Calculated properties

When trigonal rubidium gallium vanadium fluoride (Rb4GaVF12) in P-3m1 (ε_[0001] = +1.5%, uniaxial) is calculated with GGA-PBEsol, the lattice parameter a is 5.904 Å, the volumetric mass density is 3.674 g/cm^3, the mean distance to the closest neighbouring atom is 2.049 Å, the shortest Rb nearest-neighbour distance is 2.689 Å, the largest Rb–ligand distance in the first coordination shell is 2.956 Å and the average transverse strain is -0.161 %.